rev-vdW-DF2 predicts that atomic chlorine on Ir(111) (Cl areal density 1.7 nm⁻², minimum-energy site) has a vibrational frequency of Cl in the fixed host (lowest of three modes) of 126 cm⁻¹, a vibrational frequency of Cl in the fixed host (middle of three modes) of 131 cm⁻¹ and a vibrational frequency of Cl in the fixed host (highest of three modes) of 228 cm⁻¹.